According to GGA-PBEsol, the band of the Si-O stretch of OH bonded to Si (mixed with the bend of OH bonded to Si; motion of the slab's own bonds; the lower in wavenumber of 2 such; one mode per cell) at the reacting site after the step O-H* + HfCl4 → O-HfCl3* + HCl on α-quartz SiO2(0001) with 9.7 geminal silanols per nm² (1.4 nm² surface cell) (remark: such values missed their lab check in r2SCAN+rVV10; the product may have lower forms; less sure, as it couples to atoms that were held) has a wave number (harmonic) of 891 cm-1.

According to r²SCAN, an In atom (bonded to 6 O; 2.97 Å from the defect) (the lower in shift of 2 such) at interstitial H (charge -1; as a hydroxyl; nearest metals Zn at 2.4 Å, In at 2.5 Å, Zn at 2.7 Å, In at 2.8 Å and In at 3.0 Å) in amorphous In-Ga-Zn oxide (In:Ga:Zn = 4:1:1) (remark: not checked against measurements; a learned potential made the glass; it may ionize in a larger cell; metals trap two of the electrons, and in HSE06 such forms are almost never as stable as charge +1; without the cell's charged background, about 0.2 eV higher per unit of positive charge; with the core hole its sign may differ) has an initial-state ΔBE(In 1s) vs. the In mean in the defect-free film of -0.29 eV and an In 1s BE shift (initial state only, same atom, defective minus pristine) of 0.23 eV.

At the rev-vdW-DF2 level, an ordered monolayer of the thiol C6H6S (R-SH → RS* + ½ H2, R = phenyl) on clean θ-TaN(0001) slab terminated in Ta (surface density 3.36 molecules per nm², 1 in each cell) (remark: a ring has leant over, and binds through its carbons) shows an average number of bonds formed with the substrate of 8 per molecule, a mean C_ads–Ta_surf bond length of 2.35 Å and a mean S_ads–Ta_surf bond length of 2.54 Å.

According to HSE06 on r2SCAN+rVV10 geometries, vacancy-compensated Ca-doped zinc-blende AlN (6.25% of cation sites substituted, 2.08% of N sites vacant) (no applied stress, one SQS realization with cell contents Al45Ca3N47) (remark: this method missed its lab check) has a theoretical Eg (counting any defect levels) of 1.59 eV.